Ga3B2As5 (R3m) by DFT (PBEsol) -> frequency of the lowest Γ-point optical mode (negative values denote imaginary frequencies) 47.45 1/cm
Rb2AuBr3Cl (Amm2) by MACE-MPA-0 (machine-learned potential) -> frequency of the lowest Γ-point optical mode (negative values denote imaginary frequencies) 39.88 1/cm
GePbS4 (I-4) by DFT (PBEsol) -> frequency of the lowest Γ-point optical mode (negative values denote imaginary frequencies) 60.77 1/cm
KMnF2Cl2 (P4/mmm) by PET-OMat-S (machine-learned potential) -> frequency of the lowest Γ-point optical mode (negative values denote imaginary frequencies) 92.17 1/cm
BaSn2Te3 (P-3m1) by AM05 -> frequency of the lowest Γ-point optical mode (negative values denote imaginary frequencies) 42.85 1/cm
NbNi2Si2 (I4/mmm), in the ZrNi2Si2 lattice by DFT (PBEsol) -> frequency of the lowest Γ-point optical mode (negative values denote imaginary frequencies) 110.3 1/cm
PtSSe (C2/m), +2.4% (100) biaxial strain by rVV10 -> frequency of the lowest Γ-point optical mode (negative values denote imaginary frequencies) 91.47 1/cm
C15 LaNi2 (Fd-3m) by r2SCAN meta-GGA -> frequency of the lowest Γ-point optical mode (negative values denote imaginary frequencies) 99.52 1/cm
Al2GaB2P5 (Cm) by PET-OMAD-S (machine-learned potential) -> frequency of the lowest Γ-point optical mode (negative values denote imaginary frequencies) 97.47 1/cm
AgMgSn (I4mm) by HSE06 hybrid DFT (remark: doubtful: it relaxed to a cell whose proportions differ from the given one's by over 8%) -> frequency of the lowest Γ-point optical mode (negative values denote imaginary frequencies) 43.30 1/cm
CsRbK2Cd4As4 (C2/m), uniaxial [001] strain of -1.2% by MACE-MPA-0 (machine-learned potential) -> frequency of the lowest Γ-point optical mode (negative values denote imaginary frequencies) 30.62 1/cm
orthorhombic silicon(IV) sulfide, uniaxial [100] strain of +1.5% by optPBE-vdW -> frequency of the lowest Γ-point optical mode (negative values denote imaginary frequencies) 74.38 1/cm